First-principles data

We ran HSE06 (CP2K, on a learned potential's structure) on N hopping along Si³⁺-CH2(for O)-Si³⁺ at a rough Si(001)/SiO2 interface (across 21: Si-O-Si 146°) at +5.0% strain and found that its E$_{f}$ (relative to the atom in c-Si) is 0.0341 eV and its hopping barrier is 1.12 eV.